Calculated properties

| compound | system | method | remark | formation energy standard deviation among defect sites, charge 0 [eV] |
|---|---|---|---|---|
| O-site vacancy in 5:1 In:La amorphous oxide (cation atomic ratio) | Fermi level at the conduction band edge, relative to ½O2 | hybrid DFT (HSE06) | a learned potential made the glass; not checked against measurements; some of its traps are shallow in r2SCAN, and may ionise in a larger cell; at some sites another trap is over 1 eV lower | 0.81 |